Computed values

formula, case, method, remark, min. Ir-Ir bond distance [Å], max. Ir-Ir bond distance [Å], Ir(surface)-C(adsorbate) bond distance [Å], d(Ir_surf–Ir_ads) [Å]
pristine Ir(111), "surface Ir atom (bonded to 9 Ir, and to C and Ir of the adsorbate; 0.2 Å above the adsorbate-free surface's top heavy atom) beside intact adsorbed (1,5-cyclooctadiene)(ethylcyclopentadienyl)iridium, surface coverage 0.63 nm⁻²", r²SCAN+rVV10, "partly dissociated, with a bond stretched by over 18%", 2.72, 2.87, 2.14, 2.89